First-principles data

PBEsol run on ordered Mg0.5Zn0.5O (P-4m2, no. 115) finished: Voigt–Reuss–Hill shear modulus = 42.32 GPa, Hill Young's modulus EH = 114.7 GPa, C11 = 215.0 GPa, C12 = 70.70 GPa, C13 = 118.9 GPa, C33 = 148.8 GPa
SevenNet-0+D3(BJ) (machine-learned potential) run on Sr2CaGa3Ge3H3 (R3, no. 146) finished: Voigt–Reuss–Hill shear modulus = 16.07 GPa, Hill Young's modulus EH = 43.33 GPa, maximum zone-centre vibrational frequency of the computational cell = 798.4 cm^-1, ΔE_mix vs. P3m1 CaGaGeH and P3m1 SrGaGeH = 1.191 meV atom⁻¹, Voigt-Reuss-Hill Poisson ratio ν_VRH = 0.348, polycrystalline longitudinal sound velocity = 3.733 km s⁻¹
PET-OMat-S (machine-learned potential) run on CsSnI2Br perovskite (P4/mmm, no. 123) finished: Voigt–Reuss–Hill shear modulus = 7.66 GPa, Hill Young's modulus EH = 20.03 GPa, maximum zone-centre vibrational frequency of the computational cell = 46.83 cm^-1, Voigt-Reuss-Hill Poisson ratio ν_VRH = 0.307, polycrystalline longitudinal sound velocity = 2.579 km s⁻¹, vt (polycrystal) = 1.360 km s⁻¹
PBEsol run on YSc2AlN4 (Cm) finished: Voigt–Reuss–Hill shear modulus = 122.2 GPa, Hill Young's modulus EH = 300.2 GPa, Voigt-Reuss-Hill Poisson ratio ν_VRH = 0.228, polycrystalline longitudinal sound velocity = 8.527 km s⁻¹, vt (polycrystal) = 5.062 km s⁻¹
Stillinger-Weber (force field) run on Cd4Se3S (P-43m) finished: Voigt–Reuss–Hill shear modulus = 33.47 GPa, Hill Young's modulus EH = 83.55 GPa, ΔE_mix vs. F-43m CdS and F-43m CdSe = 3.547 meV atom⁻¹
PET-OMat-S (machine-learned potential) run on Hf2Ta2NbCN4 (Cm) finished: Voigt–Reuss–Hill shear modulus = 116.7 GPa, Hill Young's modulus EH = 305.7 GPa, maximum zone-centre vibrational frequency of the computational cell = 661.9 cm^-1, Voigt-Reuss-Hill Poisson ratio ν_VRH = 0.310, polycrystalline longitudinal sound velocity = 5.745 km s⁻¹, vt (polycrystal) = 3.015 km s⁻¹
MACE-MPA-0 (machine-learned potential) run on Hf2ZrGeSi2N8 (C2, no. 5) finished: Voigt–Reuss–Hill shear modulus = 65.99 GPa, Hill Young's modulus EH = 173.9 GPa, maximum zone-centre vibrational frequency of the computational cell = 815.2 cm^-1, Voigt-Reuss-Hill Poisson ratio ν_VRH = 0.318, polycrystalline longitudinal sound velocity = 6.093 km s⁻¹, vt (polycrystal) = 3.150 km s⁻¹
rigid-ion Morse (force field) run on MgZn5O6 (C2, no. 5) finished: Voigt–Reuss–Hill shear modulus = 36.55 GPa, Hill Young's modulus EH = 101.2 GPa
SevenNet-0+D3(BJ) (machine-learned potential) run on ScIn3O6 (R3, no. 146) finished: Voigt–Reuss–Hill shear modulus = 57.00 GPa, Hill Young's modulus EH = 152.9 GPa, C11 = 260.9 GPa, C12 = 146.1 GPa, C13 = 114.9 GPa, C33 = 197.4 GPa
PET-OMat-S (machine-learned potential) run on Hf2ZrCN2 (P-3m1, no. 164) finished: Voigt–Reuss–Hill shear modulus = 149.9 GPa, Hill Young's modulus EH = 372.4 GPa, C11 = 437.4 GPa, C12 = 133.7 GPa, C13 = 153.9 GPa, C33 = 406.1 GPa
PET-MAD-S 1.6 (machine-learned potential) run on ordered Ta0.5Nb0.5W6 (Cmmm, no. 65) finished: Voigt–Reuss–Hill shear modulus = 112.7 GPa, Hill Young's modulus EH = 288.1 GPa, maximum zone-centre vibrational frequency of the computational cell = 220.6 cm^-1, ΔE_mix vs. I4/mmm TaW6 and I4/mmm NbW6 = -0.554 meV atom⁻¹
PET-OMAD-S (machine-learned potential) run on Hf4AuCu (C2/m, no. 12) finished: Voigt–Reuss–Hill shear modulus = 46.78 GPa, Hill Young's modulus EH = 124.8 GPa
PET-MAD-S 1.6 (machine-learned potential) run on Zn3SnTe4 (Pm-3m, no. 221) finished: Voigt–Reuss–Hill shear modulus = 32.48 GPa, Hill Young's modulus EH = 81.32 GPa, maximum zone-centre vibrational frequency of the computational cell = 137.5 cm^-1, Voigt-Reuss-Hill Poisson ratio ν_VRH = 0.252, polycrystalline longitudinal sound velocity = 3.832 km s⁻¹, vt (polycrystal) = 2.206 km s⁻¹
PET-OMAD-S (machine-learned potential) run on Ge4SnSiN8 (Pm) finished: Voigt–Reuss–Hill shear modulus = 66.02 GPa, Hill Young's modulus EH = 171.7 GPa, maximum zone-centre vibrational frequency of the computational cell = 929.8 cm^-1, ΔE_mix vs. Pm Ge2SiN4 and Pm Ge2SnN4 = 30.13 meV atom⁻¹
PET-OMAD-S (machine-learned potential) run on ordered AlP0.2As0.6Sb0.2 (Cm, no. 8) finished: Voigt–Reuss–Hill shear modulus = 35.13 GPa, Hill Young's modulus EH = 89.46 GPa, Voigt-Reuss-Hill Poisson ratio ν_VRH = 0.273, Vickers hardness predicted by an empirical model = 5.305 GPa, polycrystalline longitudinal sound velocity = 5.571 km s⁻¹, vt (polycrystal) = 3.112 km s⁻¹
PBEsol run on SrCaTi2O6 (Fm-3m) finished: Voigt–Reuss–Hill shear modulus = 114.7 GPa, Hill Young's modulus EH = 286.0 GPa, Voigt-Reuss-Hill Poisson ratio ν_VRH = 0.247, polycrystalline longitudinal sound velocity = 8.628 km s⁻¹, vt (polycrystal) = 5.004 km s⁻¹, ΘD (elastic) = 730.8 K
PET-MAD-S 1.6 (machine-learned potential) run on HfZr2CN2 (Imm2) finished: Voigt–Reuss–Hill shear modulus = 153.6 GPa, Hill Young's modulus EH = 369.8 GPa
r²SCAN+rVV10 run on ordered Sn0.5Ge0.5Se0.5Te0.25S0.25 (Pm, no. 6) finished: Voigt–Reuss–Hill shear modulus = 20.17 GPa, Hill Young's modulus EH = 49.16 GPa, maximum zone-centre vibrational frequency of the computational cell = 297.9 cm^-1, ΔE_mix vs. Pm SnGeSeTe and Pm SnGeSeS = 25.06 meV atom⁻¹, Voigt-Reuss-Hill Poisson ratio ν_VRH = 0.218
PBEsol run on YLu3O6 (R3, no. 146) finished: Voigt–Reuss–Hill shear modulus = 70.50 GPa, Hill Young's modulus EH = 184.1 GPa, ΔE_mix vs. R-3c Y2O3 and R-3c Lu2O3 = 0.239 meV atom⁻¹, Voigt-Reuss-Hill Poisson ratio ν_VRH = 0.305, polycrystalline longitudinal sound velocity = 5.393 km s⁻¹, vt (polycrystal) = 2.855 km s⁻¹
PET-OMat-S (machine-learned potential) run on ordered In0.25Ga0.75Sb0.75As0.25 (Amm2, no. 38) finished: Voigt–Reuss–Hill shear modulus = 26.14 GPa, Hill Young's modulus EH = 65.56 GPa, maximum zone-centre vibrational frequency of the computational cell = 217.9 cm^-1, ΔE_mix vs. Amm2 InGa3Sb4 and Amm2 InGa3As4 = -2.481 meV atom⁻¹, Voigt-Reuss-Hill Poisson ratio ν_VRH = 0.254, Vickers hardness predicted by an empirical model = 3.947 GPa
MACE-MPA-0 (machine-learned potential) run on IrPtRh2Ni2Al6 (I4mm, no. 107) finished: Voigt–Reuss–Hill shear modulus = 72.92 GPa, Hill Young's modulus EH = 194.6 GPa, maximum zone-centre vibrational frequency of the computational cell = 350.2 cm^-1, ΔE_mix vs. P4mm IrRhNiAl3 and P4mm PtRhNiAl3 = 6.725 meV atom⁻¹
MACE-MPA-0 (machine-learned potential) run on RuCuAl2 (Cmme, no. 67) finished: Voigt–Reuss–Hill shear modulus = 60.06 GPa, Hill Young's modulus EH = 160.3 GPa, Voigt-Reuss-Hill Poisson ratio ν_VRH = 0.335, polycrystalline longitudinal sound velocity = 6.007 km s⁻¹, vt (polycrystal) = 2.993 km s⁻¹, ΘD (elastic) = 419.5 K
MACE-MPA-0 (machine-learned potential) run on Fe2Co2PtNi (Amm2, no. 38) finished: Voigt–Reuss–Hill shear modulus = 80.93 GPa, Hill Young's modulus EH = 211.8 GPa, Voigt-Reuss-Hill Poisson ratio ν_VRH = 0.308, polycrystalline longitudinal sound velocity = 5.181 km s⁻¹, vt (polycrystal) = 2.727 km s⁻¹, ΘD (elastic) = 393.4 K
rigid-ion Morse (force field) run on Co2CrFe3O8 (R-3m, no. 166) (remark: not the ground state) finished: Voigt–Reuss–Hill shear modulus = 72.32 GPa, Hill Young's modulus EH = 191.2 GPa, maximum zone-centre vibrational frequency of the computational cell = 831.9 cm^-1, ΔE_mix vs. Fd-3m CoFe2O4 and Fd-3m CoCr2O4 = 0.496 meV atom⁻¹, Voigt-Reuss-Hill Poisson ratio ν_VRH = 0.322, polycrystalline longitudinal sound velocity = 7.190 km s⁻¹